Computed values

At the r²SCAN with HSE06 band edges level, a-ZrO2 with a SrTa overlayer (remark: a learned potential made the glass; doubtful) shows a Schottky barrier to the valence band of 4.30 eV. According to r²SCAN+rVV10, a film of Pm-3m LaZn(110) on I-42d AgGaSe2(101) (remark: this method failed a lab check: work of separation) has an interfacial work of separation of 1.72 J/m^2.